First-principles data

* RbAuUSeS2 (Cmcm, orthorhombic): HSE06 calculated least direct gap 2.35 eV
* C8H8OS2 (P21, monoclinic): r2SCAN+rVV10 calculated band gap 3.68 eV